{"formula": "NiPo", "sg": "P63/mmc", "xc": "r2SCAN", "average Bader charge of Ni [e]": -0.05, "average Bader charge of Po [e]": 0.05}
{"formula": "monoclinic CoP2", "sg": "#14", "xc": "r2SCAN", "average Bader charge of Co [e]": 0.19, "average Bader charge of P [e]": -0.10}
{"formula": "Rh3IrAl4", "sg": "Pmmm", "xc": "r2SCAN", "average Bader charge of Rh [e]": -2.01, "average Bader charge of Ir [e]": -2.59, "average Bader charge of Al [e]": 2.15}
{"formula": "TiMo15", "sg": "Cmmm", "xc": "r2SCAN", "average Bader charge of Ti [e]": 1.22, "average Bader charge of Mo [e]": -0.08}
{"formula": "orthorhombic Rb2LiCuCl4", "sg": "#70", "xc": "r2SCAN+rVV10", "average Bader charge of Rb [e]": 0.87, "average Bader charge of Li [e]": 0.89, "average Bader charge of Cu [e]": 0.56, "average Bader charge of Cl [e]": -0.80}
{"formula": "orthorhombic C5H8N2O2", "sg": "#62", "xc": "r2SCAN+rVV10", "average Bader charge of C [e]": 0.39, "average Bader charge of H [e]": 0.27, "average Bader charge of O [e]": -1.28, "average Bader charge of N [e]": -0.78}
{"formula": "orthorhombic BaV10O15", "sg": "#64", "xc": "r2SCAN+U", "average Bader charge of Ba [e]": 1.65, "average Bader charge of V [e]": 1.84, "average Bader charge of O [e]": -1.33}
{"formula": "tetragonal Zr4NbIn3", "sg": "#140", "xc": "r2SCAN", "average Bader charge of Zr [e]": 1.02, "average Bader charge of Nb [e]": 0.17, "average Bader charge of In [e]": -1.41}
{"formula": "orthorhombic BaCu2S3", "sg": "#71", "xc": "r2SCAN", "average Bader charge of Ba [e]": 1.51, "average Bader charge of Cu [e]": 0.64, "average Bader charge of S [e]": -0.93}
{"formula": "triclinic AgCuPu2O8", "sg": "#2", "xc": "r2SCAN+U", "average Bader charge of Ag [e]": 1.13, "average Bader charge of Cu [e]": 1.29, "average Bader charge of Pu [e]": 2.70, "average Bader charge of O [e]": -0.98}
{"formula": "hexagonal UPtAl", "sg": "#189", "xc": "r2SCAN", "average Bader charge of U [e]": 1.47, "average Bader charge of Pt [e]": -2.79, "average Bader charge of Al [e]": 1.32}
{"formula": "Hf3Zn", "sg": "Pm-3m", "xc": "r2SCAN", "average Bader charge of Hf [e]": 0.40, "average Bader charge of Zn [e]": -1.20}
{"formula": "tetragonal VRhH", "sg": "#123", "xc": "r2SCAN", "average Bader charge of V [e]": 1.12, "average Bader charge of Rh [e]": -0.70, "average Bader charge of H [e]": -0.43}
{"formula": "rhombohedral LaCuF6", "sg": "#148", "xc": "r2SCAN", "average Bader charge of La [e]": 2.42, "average Bader charge of Cu [e]": 1.78, "average Bader charge of F [e]": -0.70}
{"formula": "cubic Y4RhGa12", "sg": "#229", "xc": "r2SCAN", "average Bader charge of Y [e]": 1.55, "average Bader charge of Rh [e]": -0.97, "average Bader charge of Ga [e]": -0.44}
{"formula": "monoclinic Ni5PtTe12", "sg": "#12", "xc": "r2SCAN+rVV10", "average Bader charge of Ni [e]": 0.08, "average Bader charge of Pt [e]": -0.47, "average Bader charge of Te [e]": 0.01}